| compound | symmetry | case | functional | remark | result |
|---|---|---|---|---|---|
| hydroxylated monoclinic HfO2(-111), with 2.3 terminal OH and 2.3 bridging OH per nm² | - | O atom (bonded to H and O, and to Hf of the surface; donating an H bond to O) of intact adsorbed H2O2, coverage 0.76 per nm² | r2SCAN on r2SCAN+rVV10 geometries | - | Q_Bader of O (ground state) -0.74 e |
| amorphous SiO2 with 4.1 OH per nm² | - | O atom (in C2H4O; bonded to C, and to Si of the surface; accepting an H bond from O) of reacted MeCHO (inserted into a surface Si-O bond), coverage 0.69 per nm² | r2SCAN on r2SCAN+rVV10 geometries | one small patch, and a learned potential made the glass; the surface is metastable, as it has a lower form; other products may be lower | Q_Bader of O (ground state) -1.38 e; Bader charge on core-ionised O, counting the hole's positive charge -0.79 e; ΔN_Bader of the adsorbate (core-hole state minus ground state, overestimates charge transfer) 0.27 |
| α-Al2O3 | R-3c | interstitial N, charge -1 | r²SCAN | - | QTAIM charge of a single O atom 1.5 Å away from the defect centre -1.12 e; QTAIM charge of a single Al atom 1.8 Å away from the defect centre 2.50 e; q_Bader(Al) averaged over 2 atoms 1.9 Å from the defect center 2.50 e; QTAIM charge of a single O atom 2.4 Å away from the defect centre -1.67 e; QTAIM charge of a single Al atom 2.5 Å away from the defect centre 2.51 e; QTAIM charge of a single O atom 2.5 Å away from the defect centre -1.67 e |